* tetragonal ordered Ta0.5Nb0.5O2 [I4_1, tetragonal], partner: Ag(111): r²SCAN work of adhesion to Ag(111) by r2SCAN 0.27 J/m²
* defect chalcopyrite Ga2Te4Zn: r²SCAN work of adhesion to Ag(111) by r2SCAN 0.70 J/m², wetting ratio with Ag(111) by r2SCAN 0.39
* hexagonal GaNO2Zn2 [P6_3mc, hexagonal], partner: Ag(111), face: (1 0 0): r²SCAN work of adhesion to Ag(111) by r2SCAN 0.98 J/m², wetting ratio with Ag(111) by r2SCAN 0.54, energy of the interface with Ag(111) by r2SCAN 1.36 J/m²
* cubic ordered Mg0.75Zn0.25Te [P-43m, cubic]: r²SCAN work of adhesion to Ag(111) by r2SCAN 0.50 J/m², wetting ratio with Ag(111) by r2SCAN 0.28
* tetragonal BaTe2 [I4/mcm, tetragonal]: r²SCAN work of adhesion to Ag(111) by r2SCAN 0.62 J/m², energy of the interface with Ag(111) by r2SCAN 0.66 J/m², wetting ratio with Ag(111) by r2SCAN 0.34
* trigonal Ca2O3Sr [P-3m1, trigonal]: r²SCAN work of adhesion to Ag(111) by r2SCAN 0.41 J/m², energy of the interface with Ag(111) by r2SCAN 1.19 J/m², wetting ratio with Ag(111) by r2SCAN 0.23